Simulation summary

Within PBEsol on HSE06 geometries, Zr on Hf's site next to Zr on Hf's site in monoclinic HfO2 in P21/c (charge -1, spin 1/2, about C1 symmetry, nucleus: Hf with 7 O at 2.04 to 2.26 Å, 3.56 Å from the atom with the most spin) (remark: hardly checked against measurements for such a metal; the isotropic part lacks core polarization) is found to have an isotropic component of the ¹⁷⁷Hf hyperfine tensor of 7.86 MHz and a ¹⁷⁷Hf anisotropic hyperfine parameter b (A∥ = a + 2b) of -0.37 MHz.
The aluminum–nitrogen complex (Al_{Zr}–N_{O}) in ordered Hf₀.₅Zr₀.₅O₂ in Pc (polar orthorhombic phase, Hf and Zr in alternate (001) planes, charge -1, spin 1/2, on the O site with 1 Hf and 2 Zr at a mean 2.11 Å, about C1 symmetry, nucleus: Hf with 6 O at 2.02 to 2.32 Å and 1 N at 2.22 Å, 2.22 Å from the atom with the most spin) was studied in HSE06 (remark: the isotropic part lacks core polarization), where its isotropic component of the ¹⁷⁷Hf hyperfine tensor equals -20.9 MHz and its ¹⁷⁷Hf anisotropic hyperfine parameter b (A∥ = a + 2b) equals 0.62 MHz.